Within rev-vdW-DF2, the band of the symmetric Si-C stretch of CH3 bonded to Si (one mode per cell) at the reacting site after the step O-H* + SiMe3(NMe2) → O-SiMe3* + HNMe2 on α-cristobalite SiO2(101) surface with 2.4 trimethylsiloxy and 2.4 OH groups per nm² (cell covering 1.6 square nanometres) (remark: not checked against measurements; one of several forms of this termination; the product may have lower forms; less sure, as it couples to atoms that were held) is found to have an infrared intensity (per cell, field normal to the surface) of 4.6 km/mol. the gas-phase dissociation Pd(NH2)(acac)⁺ → Pd(acac)⁺ + NH2 (acac: acetylacetonato) was studied in ωB97M-V//ωB97X-D3(BJ) (remark: not checked against measurements), where its dissociation energy at 0 K equals 2.18 eV. Within r²SCAN, Ta-segregated Rh(111)/wz-AlN(000-1) coincidence interface, N-terminated (A = 0.75 nm² per solute, coincidence lattice of 4:3 surface meshes, azimuthal rotation 30°, AlN strained by -0.1% and -0.1%) (remark: not checked against measurements; an idealized interface, with no sites tried inside the AlN) is found to have a free-surface segregation energy from a substitutional site in bulk Rh (negative if bound) (solute on the Rh fracture surface) of -0.41 eV. The Cu_{Zn} defect in MgZnSe2 (space group P-4m2, tetragonal) (chemically ordered alloy) was studied in r2SCAN+rVV10 with HSE06 band edges (remark: this method missed its lab check on levels), where its zero phonon line (electron capture at charge 0) equals 1.81 eV, its relaxation energy (electron capture at charge 0) equals 0.20 eV, its mean phonon energy (electron capture at charge 0) equals 31 meV, its lower bound on the Huang Rhys factor (electron capture at charge 0) equals 6.3, its classical barrier to nonradiative capture (electron capture at charge 0) equals 3.26 eV and its emission width at 300 K (electron capture at charge 0) equals 0.25 eV.